Calculated properties

Tl2Cr2AsS6 (C2/m) by r²SCAN shifted to the HSE06 gap → calculated absorption onset energy minus bandgap 0.17 eV, direct-transition absorption onset at α = 10 × 10⁴ cm⁻¹ 2.01 eV, absorption coefficient at 589 nm from direct transitions 15 per μm, ideal PCE at 0.5 μm absorber thickness (direct transitions only) 24.1 %
CaLaFeMoO6 (No. 7) by r²SCAN+U shifted to the HSE06 gap → calculated absorption onset energy minus bandgap 0.16 eV, direct-transition absorption onset at α = 10 × 10⁴ cm⁻¹ 1.59 eV, absorption coefficient at 589 nm from direct transitions 15 per μm, ideal PCE at 0.5 μm absorber thickness (direct transitions only) 27.6 %